DFT results

We ran LDA on Ca3N (P6_3/mcm) and found that its average DOS within approximately ±0.4 eV of the Fermi level is 0.565 states/eV per atom.
When a neutral Ti vacancy in TiHf2C2N (P3m1) (24-atom cell) is calculated with r2SCAN+SOC, the average DOS within approximately ±0.4 eV of the Fermi level is 0.211 states/eV per atom.
We ran HISS on a neutral Bi vacancy in Ba4BiP (P4/mmm) (24-atom cell) and found that its average DOS within approximately ±0.4 eV of the Fermi level is 0.611 states/eV per atom.
When La2IrGe3 (P6/mmm) is calculated with MVS, the average DOS within approximately ±0.4 eV of the Fermi level is 0.392 states/eV per atom.
When N-site F in NbMoN2 (P6_3/mmc) (25% F doping) is calculated with HSE06, the average DOS within approximately ±0.4 eV of the Fermi level is 0.261 states/eV per atom.
We ran r2SCAN on MgY2Pd3Al4 (P-4m2) and found that its average DOS within approximately ±0.4 eV of the Fermi level is 0.556 states/eV per atom.
When Y2Fe3RuAs2P2 (C2) is calculated with HISS+SOC, the average DOS within approximately ±0.4 eV of the Fermi level is 0.231 states/eV per atom and the ΔH_mix relative to YRu2AsP (I4mm) and YFe2AsP (I4mm) is 10.88 meV atom⁻¹.
We ran HSE06 on HfTa5C6 (P4/mmm) and found that its average DOS within approximately ±0.4 eV of the Fermi level is 0.240 states/eV per atom.
When Ba-site Eu in BaPtGaSn2 (I4mm) (1/5 substitution) is calculated with LDA+U, the average DOS within approximately ±0.4 eV of the Fermi level is 0.355 states/eV per atom, the spin polarization near E_F is -0.13 %, the total spin moment per cell is 7.021 μB and the largest atomic spin magnetic moment is 6.755 μB.
When a neutral vacant In site (site 4 of 4) in In9Sn2Bi (P4/mmm) (24-atom supercell) is calculated with HSE06, the average DOS within approximately ±0.4 eV of the Fermi level is 0.460 states/eV per atom.
We ran HSE06 on neutral antisite S on the Sn sublattice in a sheet of NbSn2S6 (27-atom supercell) and found that its average DOS within approximately ±0.4 eV of the Fermi level is 0.204 states/eV per atom.
When Si-site Ga in dipalladium silicide (Fm-3m) (1/8 substitution) is calculated with r2SCAN, the average DOS within approximately ±0.4 eV of the Fermi level is 0.416 states/eV per atom.
We ran HSE06 on Hf3Pd3BiSb2 (P-62m) and found that its average DOS within approximately ±0.4 eV of the Fermi level is 0.498 states/eV per atom.
When Ca2Ga7Ge (P-4m2) is calculated with LDA, the average DOS within approximately ±0.4 eV of the Fermi level is 0.284 states/eV per atom.
When Ta-site Ti (4-fold site) in Ta3Si (P1) (1/24 substitution) is calculated with PBEsol (remark: doubtful: it relaxed to a cell whose proportions differ from the given one's by over 8%), the average DOS within approximately ±0.4 eV of the Fermi level is 0.678 states/eV per atom.
We ran PBEsol on Hf8Co4CuRh3 (I4/mmm) (remark: doubtful: the cells may be in different spin or electronic states, so their differences needn't come from the stated change) and found that its average DOS within approximately ±0.4 eV of the Fermi level is 0.899 states/eV per atom.
When Nb-site Cr (next to 5 Au and 9 Nb) in Nb3Au2 (I4/mmm) (1/15 substitution) is calculated with PBEsol, the average DOS within approximately ±0.4 eV of the Fermi level is 0.673 states/eV per atom, the spin polarization near E_F is 0.77 %, the total spin moment per cell is 1.5 μB and the largest atomic spin magnetic moment is 1.996 μB.
We ran r2SCAN+rVV10 on Ca5In (P4/mmm) and found that its average DOS within approximately ±0.4 eV of the Fermi level is 0.871 states/eV per atom.
When a neutral Cu-on-Hf antisite in HfCuAl5 (P4/mmm) (28-atom cell) is calculated with HSE06, the average DOS within approximately ±0.4 eV of the Fermi level is 0.312 states/eV per atom.
When a neutral vacant Sn site (7-fold site) in Co3Sn7 (Im-3m) (40-atom supercell) is calculated with HSE12, the average DOS within approximately ±0.4 eV of the Fermi level is 0.309 states/eV per atom.
When Ta2PdS6 (C2/m) is calculated with r2SCAN-L, the average DOS within approximately ±0.4 eV of the Fermi level is 0.106 states/eV per atom.
When V substituting for Ni (site 1 of 2) in La4Ni3O8 (I4/mmm) (1 in 6) is calculated with PBEsol, the average DOS within approximately ±0.4 eV of the Fermi level is 0.277 states/eV per atom, the spin polarization near E_F is 16.59 % and the total spin moment per cell is 3.709 μB.
We ran r2SCAN on Mn2CoRh5Al8 (I4/mmm) and found that its average DOS within approximately ±0.4 eV of the Fermi level is 0.325 states/eV per atom, its spin polarization near E_F is 17.43 % and its largest atomic spin magnetic moment is 2.693 μB.
When a neutral Rh-on-Ag antisite in Rh2AgSe4 (I41/amd) (28-atom cell) is calculated with SCAN+rVV10, the average DOS within approximately ±0.4 eV of the Fermi level is 0.458 states/eV per atom.